OH-terminated amorphous Al2O3 (7.2 OH nm⁻²), reaction [C6H5N]H* + Mo(NMe2)4 → [C6H5N]Mo(NMe2)3* + HNMe2 (Mo(NMe2)4 = tetrakis(dimethylamido)molybdenum) at a full inhibitor layer of aniline (bound by aniline + OH* → C6H6N* + H2O; 4.5 per nm²), less one molecule per cell,, 1.11 nm² cell by r2SCAN+rVV10 (remark: an unconfirmed saddle; its electronic state is in doubt; one patch of a glass that a learned potential made; the slab has a lower form) => shorter forming-or-breaking H-N distance at the TS 1.05 Å, longer reacting H–N bond distance at the saddle point 1.88 Å, shorter forming-or-breaking Mo-N distance at the TS 2.37 Å, longer reacting Mo–N bond distance at the saddle point 3.12 Å
B2 RuGa, r2SCAN structure by r2SCAN with spin–orbit coupling => ⟨vF⟩ 6.80 ×10⁵ m/s
gas-phase ligand exchange Ru(EtCp)(dmpd) + AlH3 → RuH(dmpd) + AlH2(EtCp), dmpd: 2,4-dimethylpentadienyl by ωB97X-D3(BJ) => entropy of the singlet transition state for step 1 of 2 relative to the separated reactants at 298 K and 1 bar -165.2 J/(mol K), ZPE contribution to ΔH‡ referenced to infinitely separated reactants (singlet channel, step 1 of 2) 7.4 kJ mol⁻¹
YRhGe (space group Pnma), r2SCAN structure, axes b < a < c by r2SCAN + Boltzmann transport with a constant relaxation time (remark: this method missed its lab check on Hall coefficients for a constant mean free path) => ordinary Hall effect (OHE) coefficient in a weak a-axis magnetic field at 295 K (negative for electrons) 2.65 ×10⁻¹⁰ m³/C, ordinary Hall coefficient for B ∥ b and ωcτ ≪ 1 at 295 K (RH < 0 for electrons) 2.27 ×10⁻¹⁰ m³/C, ordinary part of the weak-field Hall coefficient at 295 K for H//c (RH < 0 if electron-like) -2.94 ×10⁻¹⁰ m³/C, direction-averaged initial slope dρ_H/dB of the ordinary Hall resistivity at 295 K (negative if electron-like) 0.661 ×10⁻¹⁰ m³/C
hexagonal Ru (space group P63/mmc), foreign Cu atom on the (0001) crystal face, unreconstructed, with the B step (close-packed, with a triangular microfacet), on the vicinal (01-19) surface with terraces 10.5 Å wide on average, between A and B steps in turn, one Cu per 8.1 Å of step by PBEsol (remark: not checked against measurements) => step-edge binding energy Eb (most favourable terrace site to most favourable step site, positive for attraction to the step) 0.22 eV, change in step formation energy per unit length when Cu moves from a terrace site to a step site -27 meV/Å, log₁₀(θ_step/θ_terrace) for the most favorable step and terrace sites in the dilute Boltzmann limit at 25 °C 3.7, log₁₀(θ_step/θ_terrace) for the most favorable step and terrace sites in the dilute Boltzmann limit at 200 °C 2.3, log₁₀(θ_step/θ_terrace) for the most favorable step and terrace sites in the dilute Boltzmann limit at 400 °C 1.6
first transition state in the aqueous cleavage of the B-O bond of B(OH)F-OSi(OH)3 (a cluster model of borosilicate glass) by HF2⁻, 3 further explicit waters, etchant at 1 mol/L, associative path; at this point: B-F forms by B3LYP-D4/C-PCM => r(B–O_leaving) 1.385 Å, imaginary frequency (absolute value) 208 cm^-1, length of the forming B–F bond 2.073 Å, angle θ between the incipient bond and the bond to the leaving group (LG) 98 deg
free pair of neutral zirconium and ruthenium atoms, lowest electronic state found, the interaction energy over the bare nuclei's repulsion by scalar-relativistic r2SCAN (remark: not checked against measurements; r2SCAN's free Zr atom has a configuration that isn't the lowest in CCSD(T)) => Coulomb screening function at an internuclear distance of 1 Å 0.00702, Coulomb screening function at an internuclear distance of 1.1 Å 0.00453, Coulomb screening function at an internuclear distance of 1.2 Å 0.00286, Coulomb screening function at an internuclear distance of 1.3 Å 0.00171, Coulomb screening function at an internuclear distance of 1.4 Å 0.000923, Coulomb screening function at an internuclear distance of 1.5 Å 0.000388
HfO2:(Al,Nb) in the polar Pca2₁ phase, on 3.12% and 3.12% of cation sites respectively, stress-free, one quasi-random Hf30AlNbO64 cell by PBEsol (remark: not checked against measurements) => mean electronic dielectric constant 5.17